First-principles data

r2SCAN predicts that Cu2ZnGeSe2S2 [No. 31] has an average on-site force constant of Cu of 66 N/m, an average on-site force constant of Zn of 98 N/m, an average on-site force constant of Ge of 213 N/m, an average on-site force constant of Se of 143 N/m and an average on-site force constant of S of 154 N/m.
r2SCAN predicts that coldwellite (Pd3Ag2S) has an average on-site force constant of Pd of 96 N/m, an average on-site force constant of Ag of 74 N/m and an average on-site force constant of S of 209 N/m.
r2SCAN predicts that CuAuAl2Se4 [No. 121] has an average on-site force constant of Cu of 63 N/m, an average on-site force constant of Au of 40 N/m, an average on-site force constant of Al of 153 N/m and an average on-site force constant of Se of 142 N/m.
r2SCAN predicts that inverse spinel MgGa2O4 [No. 74] has an average on-site force constant of Mg of 222 N/m, an average on-site force constant of Ga of 307 N/m and an average on-site force constant of O of 242 N/m.
r2SCAN predicts that Ca(OH)2 [No. 15] has an average on-site force constant of Ca of 139 N/m, an average on-site force constant of O of 342 N/m and an average on-site force constant of H of 278 N/m.
r2SCAN gives MnNiSi [Pnma] an average on-site force constant of Mn of 135 N/m, an average on-site force constant of Ni of 191 N/m and an average on-site force constant of Si of 215 N/m.
r2SCAN+rVV10 gives CsMgCl3 [No. 194] an average on-site force constant of Cs of 25 N/m, an average on-site force constant of Mg of 104 N/m and an average on-site force constant of Cl of 63 N/m.
r2SCAN gives CoP2 [No. 14] an average on-site force constant of Co of 314 N/m and an average on-site force constant of P of 238 N/m.
r2SCAN predicts that Ca5Si3 [I4/mcm] has an average on-site force constant of Ca of 64 N/m and an average on-site force constant of Si of 84 N/m.
r2SCAN+U gives Sr2CoWO6 [No. 14] an average on-site force constant of Sr of 103 N/m, an average on-site force constant of Co of 170 N/m, an average on-site force constant of W of 628 N/m and an average on-site force constant of O of 201 N/m.
r2SCAN+rVV10 gives CsAgNpS3 [Cmcm] an average on-site force constant of Cs of 31 N/m, an average on-site force constant of Ag of 84 N/m, an average on-site force constant of Np of 189 N/m and an average on-site force constant of S of 102 N/m.
r2SCAN gives MgIrTaO6 [No. 102] an average on-site force constant of Mg of 158 N/m, an average on-site force constant of Ir of 686 N/m, an average on-site force constant of Ta of 358 N/m and an average on-site force constant of O of 234 N/m.
r2SCAN+U gives MnAlO(PO4) [No. 14] an average on-site force constant of Mn of 148 N/m, an average on-site force constant of Al of 466 N/m, an average on-site force constant of P of 1041 N/m and an average on-site force constant of O of 354 N/m.
r2SCAN predicts that MgSiP2 [No. 33] has an average on-site force constant of Mg of 101 N/m, an average on-site force constant of Si of 240 N/m and an average on-site force constant of P of 188 N/m.
r2SCAN gives AgScHfS4 [No. 74] an average on-site force constant of Ag of 58 N/m, an average on-site force constant of Sc of 128 N/m, an average on-site force constant of Hf of 165 N/m and an average on-site force constant of S of 131 N/m.
r2SCAN gives Co2Ge [No. 62] an average on-site force constant of Co of 150 N/m and an average on-site force constant of Ge of 183 N/m.